With r2SCAN, we obtain for the vacancy–B complex (V(N)–B(Al)) in 2H-AlN (charge 0, Cs symmetry, atom: the defect's B, with 3 N as neighbours) a single-atom (Einstein) wavenumber (stiffest axis, with all other atoms held) of 626 cm-1, a single-atom (Einstein) wavenumber (middle axis, with all other atoms held) of 584 cm-1 and a single-atom (Einstein) wavenumber (softest axis, with all other atoms held) of 529 cm-1.
Calculations on Be on Ga's site next to S on As's site in zinc-blende GaAs (F-43m) (charge 0, C3v symmetry, atom: the defect's Be, with 1 S and 3 As as neighbours) with r2SCAN yield a single-atom (Einstein) wavenumber (stiffest axis, with all other atoms held) of 458 cm-1, a single-atom (Einstein) wavenumber (middle axis, with all other atoms held) of 458 cm-1 and a single-atom (Einstein) wavenumber (softest axis, with all other atoms held) of 345 cm-1.
Calculations on the Sc–F complex (Sc(Si)–F(C)) in 4H-SiC (4H polytype, charge -1, C1 symmetry, atom: the defect's F, with 1 Si and 1 Sc as neighbours) with r2SCAN yield a single-atom (Einstein) wavenumber (stiffest axis, with all other atoms held) of 745 cm-1, a single-atom (Einstein) wavenumber (middle axis, with all other atoms held) of 267 cm-1 and a single-atom (Einstein) wavenumber (softest axis, with all other atoms held) of 172 cm-1.
Calculations on the C–Ge complex (Cᵢ–Ge(C)) in diamond (C) (charge -2, Cs symmetry, atom: the defect's C, with 3 C as neighbours) with r2SCAN (remark: the defect has a further local mode, which wasn't calculated) yield a single-atom (Einstein) wavenumber (stiffest axis, with all other atoms held) of 1526 cm-1, a single-atom (Einstein) wavenumber (middle axis, with all other atoms held) of 1344 cm-1 and a single-atom (Einstein) wavenumber (softest axis, with all other atoms held) of 420 cm-1.